Calculated properties

La₂Pd₂In(1 1 0) surface (P4/mbm, No. 127), top layer La, then 2 In and, on the other side, top layer Pd, then La₂Pd₂ / r²SCAN / avg. surface energy γ_s 1.05 J m-2 / half the trace of the mean surface stress tensor (tensile positive) 0.9 N/m
cubic Laves phase ScCo₂(1 1 1) surface, top layer Co, then Sc and, on the other side, top layer Sc, then 3 Co / r²SCAN / avg. surface energy γ_s 2.05 J m-2 / half the trace of the mean surface stress tensor (tensile positive) 2.5 N/m
ScV₂Al₂₀(1 0 0) surface (Fd-3m, No. 227), top layer 4 Al, then Al and, on the other side, top layer 2 Al, then ScAl₄ / r²SCAN / avg. surface energy γ_s 1.16 J m-2 / half the trace of the mean surface stress tensor (tensile positive) 2.8 N/m
YFe₂Ge₂(1 0 1) surface (I4/mmm, No. 139), top layer Y, then Fe and, on the other side, top layer Fe, then Ge / r²SCAN / avg. surface energy γ_s 1.65 J m-2 / half the trace of the mean surface stress tensor (tensile positive) -0.2 N/m
Mg₂ZnIn(0 0 1) surface (P4/mmm, No. 123), top layer Mg, then Zn and, on the other side, top layer In, then Mg / r²SCAN / avg. surface energy γ_s 0.69 J m-2 / half the trace of the mean surface stress tensor (tensile positive) 0.4 N/m
In₅SnSb₃Te(0 1 0) surface (P1, No. 1), top layer In, then Te and, on the other side, top layer Sn, then In / r2SCAN+rVV10 / avg. surface energy γ_s 0.65 J m-2 / half the trace of the mean surface stress tensor (tensile positive) 1.1 N/m
GdZnTl(10-11) surface (P6₃/mmc, No. 194), top layer half a layer of Zn, then Gd and, on the other side, top layer half a layer of Zn, then Tl / r²SCAN / avg. surface energy γ_s 1.09 J m-2 / half the trace of the mean surface stress tensor (tensile positive) 0.9 N/m
Ti₃O₅(0 0 1) surface (C2/m, No. 12), top layer O, then TiO and, on the other side, top layer TiO, then O / r²SCAN / avg. surface energy γ_s 1.03 J m-2 / half the trace of the mean surface stress tensor (tensile positive) 0.4 N/m
Nb₄GaC₃(0001) surface (P6₃/mmc, No. 194), top layer Ga, then Nb and, on the other side, top layer Nb, then C / r²SCAN / avg. surface energy γ_s 2.34 J m-2 / half the trace of the mean surface stress tensor (tensile positive) 2.0 N/m
Cu₂HgGeTeSe₃(1 1 0) surface (Cm, No. 8), top layer half a layer of Hg, then Te and, on the other side, top layer half a layer of Hg, then Se / r2SCAN+rVV10 / avg. surface energy γ_s 0.50 J m-2 / half the trace of the mean surface stress tensor (tensile positive) 0.1 N/m
Ba₂MoO₅(0 1 -1) surface (P1, No. 1), top layer O (out of BaO), then O, MoO, Ba (out of BaO) and O / r²SCAN / avg. surface energy γ_s 0.43 J m-2 / E − E_VBM of occupied surface states 0.27 eV / half the trace of the mean surface stress tensor (tensile positive) 0.3 N/m
LaAuZn₃(0 0 1) surface (Cmcm, No. 63), top layer 2 Zn, then LaAuZn and, on the other side, top layer LaAuZn, then 2 Zn / r²SCAN / avg. surface energy γ_s 1.12 J m-2 / half the trace of the mean surface stress tensor (tensile positive) 0.4 N/m